Computed values

Compound  Space group  Case  Method  Remark  Q_Bader(Se), q = +1 [e]  Q_Bader(Se), q = -1 [e]
monoclinic Al7BN8  #8  point defect Se_N, ordered alloy, substitution at a 2a site surrounded by 1 boron and 3 aluminum atoms, on average 1.83 Å away  r2SCAN  this charge state isn't settled; may be far off, from a poor partition  -1.55  -1.62